Computed values

reaction H2O2* → 2 OH* on Ir(111) precovered with 1.9 (MeCp) per nm², lateral cell area: 1.61 nm²; optB88-vdW//rev-vdW-DF2 (remark: not checked against measurements); reaction energy for separately adsorbed reactants and products -2.55 eV